SCAN run on HfTi5Sn4 (P4/m) finished: density of states within about 0.2 eV of the Fermi level = 0.852 states/eV per atom